Calculated properties

alpha-quartz GeO2 (P3121) / r2SCAN (remark: with most of the surface rearranged) / mean surface energy of the equilibrium shape 1.10 J/m² / share of the equilibrium shape on its main form of face 31 % / elongation of the equilibrium shape 1 / sphericity of the equilibrium shape 0.91
B-Nb2O5 (C2/c) / r2SCAN / mean surface energy of the equilibrium shape 0.88 J/m² / share of the equilibrium shape on its main form of face 33 % / flatness of the equilibrium shape 1.08 / elongation of the equilibrium shape 1.33 / sphericity of the equilibrium shape 0.90 / formation energy of a 5 nm particle -2.801 eV per atom
N4Sc5Tl2 (P-3m1) / r2SCAN / mean surface energy of the equilibrium shape 0.81 J/m² / share of the equilibrium shape on its main form of face 53 % / flatness of the equilibrium shape 1.98 / elongation of the equilibrium shape 1 / sphericity of the equilibrium shape 0.79 / formation energy of a 5 nm particle -1.489 eV per atom
Ti3W2Si3C (P63/mcm), face: (0 0 1) / r2SCAN / mean surface energy of the equilibrium shape 2.37 J/m² / share of the equilibrium shape on its main form of face 37 % / flatness of the equilibrium shape 1 / elongation of the equilibrium shape 1.01 / sphericity of the equilibrium shape 0.96 / formation energy of a 5 nm particle -0.429 eV per atom
cubic F6K2Si (Fm-3m) / r2SCAN / mean surface energy of the equilibrium shape 0.15 J/m² / flatness of the equilibrium shape 1 / elongation of the equilibrium shape 1 / sphericity of the equilibrium shape 0.85 / formation energy of a 5 nm particle -3.398 eV per atom
Cu2O4Sr (P4/mnc) / r2SCAN+U / mean surface energy of the equilibrium shape 0.58 J/m² / share of the equilibrium shape on its main form of face 79 % / flatness of the equilibrium shape 1 / elongation of the equilibrium shape 2.5 / sphericity of the equilibrium shape 0.78 / formation energy of a 5 nm particle -1.282 eV per atom
O19Sb6Sr4 (I23) / r2SCAN (remark: with most of the surface rearranged) / mean surface energy of the equilibrium shape 1.29 J/m² / flatness of the equilibrium shape 1 / elongation of the equilibrium shape 1 / sphericity of the equilibrium shape 0.96 / formation energy of a 5 nm particle -2.001 eV per atom
N7TlY7 (P4/mmm) / r2SCAN / mean surface energy of the equilibrium shape 0.47 J/m² / share of the equilibrium shape on its main form of face 70 % / flatness of the equilibrium shape 4.77 / elongation of the equilibrium shape 1 / sphericity of the equilibrium shape 0.61 / formation energy of a 5 nm particle -1.652 eV per atom
CoPt8 (Immm) / r2SCAN / mean surface energy of the equilibrium shape 1.69 J/m² / share of the equilibrium shape on its main form of face 42 % / flatness of the equilibrium shape 1.04 / elongation of the equilibrium shape 1.16 / sphericity of the equilibrium shape 0.91 / formation energy of a 5 nm particle 0.139 eV per atom
As4GeLiSi3 (P2/m) / r2SCAN+rVV10 / mean surface energy of the equilibrium shape 0.40 J/m² / share of the equilibrium shape on its main form of face 37 % / flatness of the equilibrium shape 1.47 / elongation of the equilibrium shape 2.41 / sphericity of the equilibrium shape 0.77 / formation energy of a 5 nm particle -0.103 eV per atom
K9HC13O(OH)8 (P-1) / r2SCAN+rVV10 (remark: with most of the surface rearranged) / mean surface energy of the equilibrium shape 0.44 J/m² / share of the equilibrium shape on its main form of face 44 % / flatness of the equilibrium shape 1.22 / elongation of the equilibrium shape 3.33 / sphericity of the equilibrium shape 0.68 / formation energy of a 5 nm particle -0.890 eV per atom
BaHgTe5Zn3 (P213) / r2SCAN+rVV10 / mean surface energy of the equilibrium shape 0.41 J/m² / flatness of the equilibrium shape 1 / elongation of the equilibrium shape 1 / sphericity of the equilibrium shape 0.97 / formation energy of a 5 nm particle -0.615 eV per atom
BHfSn (P-3m1) / r2SCAN / mean surface energy of the equilibrium shape 0.90 J/m² / share of the equilibrium shape on its main form of face 60 % / flatness of the equilibrium shape 2.79 / elongation of the equilibrium shape 1 / sphericity of the equilibrium shape 0.75 / formation energy of a 5 nm particle -0.414 eV per atom
wurtzite InSb / r2SCAN+rVV10 / mean surface energy of the equilibrium shape 0.53 J/m² / flatness of the equilibrium shape 1
ZnSe (Pbam) / r2SCAN+rVV10 / mean surface energy of the equilibrium shape 0.53 J/m² / flatness of the equilibrium shape 1.15 / elongation of the equilibrium shape 1.22 / formation energy of a 5 nm particle -0.707 eV per atom [measured: ZnSe (F-43m): surface energy = 0.6 J/m² ((110) face, fracture energy, fracture experiments)]
BO2Tl (P41) / r2SCAN / mean surface energy of the equilibrium shape 0.25 J/m² / flatness of the equilibrium shape 1
VWTe4 (Pmn21) / r2SCAN+rVV10 / mean surface energy of the equilibrium shape 0.42 J/m² / share of the equilibrium shape on its main form of face 54 % / flatness of the equilibrium shape 2.54 / elongation of the equilibrium shape 1.08 / sphericity of the equilibrium shape 0.79 / formation energy of a 5 nm particle -0.135 eV per atom
MgNa2Se4Sn (I-42m) / r2SCAN+rVV10 / mean surface energy of the equilibrium shape 0.37 J/m² / share of the equilibrium shape on its main form of face 38 % / flatness of the equilibrium shape 1 / elongation of the equilibrium shape 2.23 / sphericity of the equilibrium shape 0.86 / formation energy of a 5 nm particle -0.969 eV per atom
SbSi2TeZr2 (P4/nmm) / r2SCAN / mean surface energy of the equilibrium shape 0.69 J/m² / share of the equilibrium shape on its main form of face 55 % / flatness of the equilibrium shape 2.81 / elongation of the equilibrium shape 1 / sphericity of the equilibrium shape 0.77 / formation energy of a 5 nm particle -0.589 eV per atom
AlNZr2 (P63/mmc) / r2SCAN / mean surface energy of the equilibrium shape 1.81 J/m² / share of the equilibrium shape on its main form of face 38 % / flatness of the equilibrium shape 1 / elongation of the equilibrium shape 1.34 / sphericity of the equilibrium shape 0.94 / formation energy of a 5 nm particle -0.966 eV per atom
CsHf6N7O2 (C2/m) / r2SCAN+rVV10 / mean surface energy of the equilibrium shape 0.71 J/m² / share of the equilibrium shape on its main form of face 66 % / flatness of the equilibrium shape 4.27 / elongation of the equilibrium shape 1.02 / sphericity of the equilibrium shape 0.63 / formation energy of a 5 nm particle -1.996 eV per atom
Hf3Ti3BBi2 (P-62m) / r2SCAN / mean surface energy of the equilibrium shape 1.46 J/m² / share of the equilibrium shape on its main form of face 51 % / flatness of the equilibrium shape 1 / elongation of the equilibrium shape 1.24 / sphericity of the equilibrium shape 0.94 / formation energy of a 5 nm particle -0.147 eV per atom
Na2O4W (Fddd) / r2SCAN / mean surface energy of the equilibrium shape 0.20 J/m² / share of the equilibrium shape on its main form of face 48 % / flatness of the equilibrium shape 1.74 / elongation of the equilibrium shape 1.35 / sphericity of the equilibrium shape 0.83 / formation energy of a 5 nm particle -2.265 eV per atom
MgScGaO4 (P2/m) / r2SCAN / mean surface energy of the equilibrium shape 0.81 J/m² / share of the equilibrium shape on its main form of face 52 % / flatness of the equilibrium shape 1.99 / elongation of the equilibrium shape 1.05 / sphericity of the equilibrium shape 0.78 / formation energy of a 5 nm particle -2.885 eV per atom